DFT results

free-standing (001) slab of tetragonal (P42/nmc) Hf₀.₅Zr₀.₅O₂ with 6 cation layers, indexed on a 3.6 × 3.6 × 5.2 Å cell, Hf and Zr in alternate planes, at +1.5% biaxial strain, bare / r2SCAN+rVV10 (remark: the same calculation in HSE06 missed its lab check; it may have no barrier to the lower form; only metastable; the k-mesh can miss a band edge) / ionization energy from the bulk VBM averaged over both surfaces: 7.92 eV
a free-standing (010) film of 6 cation layers cut from polar orthorhombic (Pca21) ZrO2, polar axis c, with 4 H2O taken up on each face per 27 Å² cell / one-shot HSE06 on r2SCAN+rVV10 orbitals and geometries (remark: not checked against measurements; some molecules are loosely bound and turn easily; sensitive to the arrangement of H; the k-mesh can miss a band edge) / E_vac − E_VBM averaged over both surfaces: 8.65 eV / Eea averaged over the two sides: 2.90 eV
substrate-free ultrathin film of anatase-type TiO₂ (parent space group I41/amd, (101) orientation, 6 cation layers), 2×1 cell, bare, doped with 1 Zn for Ti and 1 O vacancy per 39 Å² cell, dopants in the second cation layer / r2SCAN+rVV10 (remark: not checked against measurements; the k-mesh can miss a band edge) / ionization energy of the surface near the dopants: 7.12 eV / IE (face away from the dopants): 7.45 eV / electron affinity of the surface near the dopants: 4.68 eV / electron affinity (EA) at the face farther from the dopants: 5.01 eV / theoretical E_gap (counting any surface states): 2.44 eV
substrate-free Hf₀.₅Zr₀.₅O₂ film 6 cation layers thick, cut parallel to the (001) plane of the antipolar Pbca crystal, indexed on a 10.0 × 5.2 × 5.1 Å cell, Hf and Zr in alternate planes, bare, doped with 1 Ti for Hf per 53 Å² cell, dopants in the second cation layer / r2SCAN+rVV10 (remark: not checked against measurements; includes a lasting rearrangement of the host; the k-mesh can miss a band edge) / ionization energy of the surface near the dopants: 7.36 eV / IE (face away from the dopants): 6.59 eV / electron affinity of the surface near the dopants: 4.39 eV / electron affinity (EA) at the face farther from the dopants: 3.63 eV / theoretical E_gap (counting any surface states): 2.96 eV
free-standing (101̄0) film of 5 cation layers cut from hexagonal (P-3m1) La₂O₃, indexed on a 3.9 × 3.9 × 6.1 Å cell, bare / HSE06 on r2SCAN+rVV10 geometries (remark: this method missed its lab check; the k-mesh can miss a band edge) / bulk-referenced ionization potential on the side with the higher vacuum level: 6.34 eV / bulk-referenced IP of the surface with the lower vacuum energy: 6.31 eV
a free-standing (101) film of 8 cation layers cut from polar orthorhombic (Pca21) HfO2, polar axis c, with 1 × (O replaced by 2 Cl) on each face per 36 Å² cell / r2SCAN+rVV10 (remark: the same calculation in HSE06 missed its lab check; it may have no barrier to the lower form; only metastable; the k-mesh can miss a band edge) / bulk-referenced IP on the positive side of the polarization: 7.80 eV / IP (bulk VBM, P⁻ surface): 9.87 eV
free-standing fluorite (Fm-3m) CeO₂(100) slab with 6 cation layers, at -2% biaxial strain, bare / one-shot HSE06 on r2SCAN+rVV10 orbitals and geometries (remark: this method missed its lab check; the k-mesh can miss a band edge) / ionization energy from the bulk VBM averaged over both surfaces: 8.21 eV